DFT results

ceria (ceric oxide), substitutional carbon on the oxygen site (C_O), with the pure elements as reservoirs by rev-vdW-DF2 with HSE06 band edges (remark: an unsure finite-size correction; not checked against measurements) -> formation energy (EF = Eg/2) 3.54 eV, preferred defect charge q with the electron chemical potential at mid-gap 6 e
HfSiO4 (I41/amd), Sc on Si's site, with the pure elements as reservoirs by rev-vdW-DF2 with HSE06 band edges (remark: not converged with the cell's size; not checked against measurements) -> formation energy (EF = Eg/2) 1.02 eV, preferred defect charge q with the electron chemical potential at mid-gap -1 e
cubic Mg3CdTe4 (magnesium cadmium telluride) (P-43m, No. 215), substitutional aluminum on the magnesium site (Al_Mg), an ordered alloy, with the pure elements as reservoirs by r2SCAN+rVV10 with HSE06 band edges (remark: not checked against measurements) -> formation energy (EF = Eg/2) 1.10 eV, preferred defect charge q with the electron chemical potential at mid-gap 1 e
cubic Ga3AlP4 (gallium aluminum phosphide) (P-43m, No. 215), substitutional germanium on the phosphorus site (Ge_P), an ordered alloy, with the pure elements as reservoirs by rev-vdW-DF2 with HSE06 band edges (remark: not checked against measurements) -> formation energy (EF = Eg/2) 1.45 eV, preferred defect charge q with the electron chemical potential at mid-gap -1 e
triclinic Ge4SeS3 (P-1, No. 2), substitutional tellurium on the selenium site (Te_Se), an ordered alloy, with the pure elements as reservoirs by rev-vdW-DF2 with HSE06 band edges (remark: not checked against measurements) -> formation energy (EF = Eg/2) 0.65 eV, preferred defect charge q with the electron chemical potential at mid-gap 0.00 e
B-diniobium pentoxide, substitutional cerium on the niobium site (Ce_Nb), in the growth that favours it most, with chemical potentials relative to the elements of -8.97 eV for Ce and -7.36 eV for Nb by r2SCAN with HSE06 band edges (remark: not checked against measurements) -> formation energy (EF = Eg/2) 1.85 eV
GaAlSb2 (P-4m2), As on Al's site, an ordered alloy, with the pure elements as reservoirs by rev-vdW-DF2 with HSE06 band edges (remark: not checked against measurements) -> formation energy (EF = Eg/2) 1.62 eV, preferred defect charge q with the electron chemical potential at mid-gap 0.00 e
tetragonal InAlP2 (indium aluminum phosphide) (P-4m2, No. 115), interstitial nickel (Ni_i), with the pure elements as reservoirs by rev-vdW-DF2 with HSE06 band edges (remark: a lower state may be missing; not checked against measurements) -> formation energy (EF = Eg/2) 1.02 eV, preferred defect charge q with the electron chemical potential at mid-gap 0.00 e
rock-salt lead monoselenide (Fm-3m, No. 225), substitutional beryllium on the lead site (Be_Pb), with the pure elements as reservoirs by hybrid DFT (HSE06) (remark: not checked against measurements) -> formation energy (EF = Eg/2) 0.39 eV, preferred defect charge q with the electron chemical potential at mid-gap 0.00 e, charge-state 0 formation energy (EF at the VB maximum) 0.39 eV
Al4Sb3As (P-43m), Mg on Al's site, an ordered alloy, with the pure elements as reservoirs by r2SCAN+rVV10 with HSE06 band edges (remark: not checked against measurements) -> formation energy (EF = Eg/2) 0.13 eV, preferred defect charge q with the electron chemical potential at mid-gap -1 e
cubic MgZn3Se4 (magnesium zinc selenide) (P-43m, No. 215), substitutional silicon on the selenium site (Si_Se), an ordered alloy, with the pure elements as reservoirs by r2SCAN with HSE06 band edges (remark: not checked against measurements) -> formation energy (EF = Eg/2) 4.51 eV, preferred defect charge q with the electron chemical potential at mid-gap 0.00 e
monoclinic YAl3N4 (yttrium aluminum nitride) (Cm, No. 8), substitutional rhodium on the aluminum site (Rh_Al), an ordered alloy, on the 2a site with 4 N neighbours at a mean 1.95 Å, in the growth that favours it most, with chemical potentials relative to the elements of -0.1 eV for Rh and -2.23 eV for Al by r2SCAN with HSE06 band edges (remark: the host itself is unstable; the chemical potentials are unsure; not checked against measurements) -> formation energy (EF = Eg/2) 3.28 eV